transition-state theory on optB88-vdW//r2SCAN+rVV10 run on a-Si₃N₄ with 4.3 NH₂/nm² and 4.3 NH/nm², reaction [C5H7O2]* + Hf(MeCp)2Me2 → Me* + [C5H7O2]Hf(MeCp)2Me (Hf(MeCp)2Me2 = dimethylbis(methylcyclopentadienyl)hafnium) at a full inhibitor layer of acetylacetone (enol) (bound by Hacac + NH2* → C5H7O2* + NH3; 3.4 per nm²), 1.16 nm² periodic slab, gas held at 10 Pa (remark: not checked against measurements; from a constrained structure, not a true saddle; its edge-sharing tetrahedra may be unusually reactive; one patch of a glass that a learned potential made; the slab has a lower form; with estimated vibrations) finished: Arrhenius activation energy of the surface reaction starting from the adsorbed state at 250 °C = 4.34 eV, lg(k/s⁻¹) for the reaction starting from the adsorbed state, 250 °C = -30.6, decadic logarithm of the reaction probability per incident molecule at 250 °C = -40.5
r2SCAN molecular dynamics run on bare Ru(0001), one impact of a neutral 5 eV H atom, incident along the normal, aimed at a point 0.1 Å from the highest Ru atom, on a line that passes 0.10 Å from Ru at the top and 1.48 Å from Ru 2.0 Å below the top, slab at 0 K, depths below the host's highest atom, negative above it (remark: one trajectory, not a mean; leaves out the loss to the electrons, which may be larger) finished: projectile depth in the 10.3 fs snapshot = -2.36 Å